Computed values

- Ti-N cleavage by aqueous HF₂⁻ etchant on surface-oxidized Ti nitride (surface cluster model Ti(OH)₃-NHTi(OH)₃), 3 extra explicit H2O, [etchant] = 1 M, incoming ligand coordinates to the metal first: r²SCAN-D4/SMD//B3LYP-D4 (remark: this method missed its lab check; includes the metal's uptake of water; the metal may hold too few waters; forms with a further bridge, which can be much lower, were left out) Gibbs energy of the product complex relative to the separated reactants (25 °C) -122.9 kJ/mol